PBEsol ΔSCF on HSE06 geometries predicts that a Si atom (bonded to 4 Si at 2.35 to 2.36 Å; 9.5 Å into the Si from the interface) in a stack of SiO2 on Si(110) (model 2) (remark: atoms' shifts narrowly missed their lab check; one small model of the interface; the frozen core made Si's shifts 12% too large in test molecules) has a core-level shift (CLS) of Si 2p from its mean binding energy at interior sites of the silicon layer of 0.01 eV, an initial-state Si 2p core-level shift with respect to the average line position in the Si interior of 0.01 eV and a final-state (relaxation) component of the Si 2p chemical shift referenced to the mean peak position inside the silicon of 0.00 eV.

r²SCAN ΔSCF predicts that In on Si's site next to interstitial Si in diamond cubic Si (Fd-3m) (charge +1, atom: Si with 1 In at 2.49 Å and 9 Si at 2.59 to 3.00 Å, part of the defect) (remark: such values missed their lab check; one k-point can split like atoms by about 0.3 eV; the frozen core may make Si's shifts 10 to 20% too large) has a Si 2p BE shift vs. pristine crystal of 1.07 eV, an initial-state contribution to the Si 2p core-level shift relative to the perfect crystal of 1.22 eV and a final-state term of the Si 2p CLS (referenced to the defect-free bulk) of -0.15 eV.

PBEsol ΔSCF on HSE06 geometries predicts that a Si atom (bonded to 4 O at 1.57 to 1.74 Å; 2.2 Å from the defect's centre; 1.6 Å into the amorphous SiO2 from the interface) at an O vacancy (charge +2; 3.1 Å into the amorphous SiO2 from the interface) in a stack of amorphous HfO2/amorphous SiO2 heterostructure (remark: atoms' shifts narrowly missed their lab check; one small model of the interface; includes a wider rearrangement of the stack; the frozen core made Si's shifts 12% too large in test molecules; not converged with the cell's size) has an EB − ⟨EB⟩ for Si 2p (average taken inside the amorphous SiO2 without the defect) of 0.60 eV and a Si 2p ΔBE (initial-state part, ref. mean BE inside a-SiO2 without the defect) of 0.82 eV.

PBEsol ΔSCF on HSE06 geometries gives a Si atom (bonded to 1 O at 1.62 Å, 1 N at 1.75 Å and 2 C at 1.87 Å; 0.7 Å into the 4H-SiC from the interface) in a stack of nitrided SiO2 on 4H-SiC(11-20) (remark: atoms' shifts narrowly missed their lab check; one small model of the interface; the frozen core made Si's shifts 12% too large in test molecules) a Si 2p BE shift (reference: mean peak position inside the 4H-SiC) of 0.86 eV, an initial-state contribution to the Si 2p core-level shift relative to the mean line inside the 4H-SiC of 0.38 eV and a final-state term of ΔEB(Si 2p) relative to the mean line inside the 4H-SiC layer of 0.48 eV.